Simulation summary

Crystal & Space group & Functional & Intraband plasma frequency [eV] & RMS Fermi velocity [×10⁵ m/s] & ρ$_0$ × λ [×10⁻¹⁶ Ω m²] & Lowest Drude plasma frequency [eV] & Drude plasma energy (maximum over directions) [eV] & Product of resistivity and electron mean free path along the most favourable axis [×10⁻¹⁶ Ω m²] \\
\hline
CrFeB & Pnma & r2SCAN & 2.65 & 2.34 & 18.0 & 2.44 & 2.86 & 15.3 \\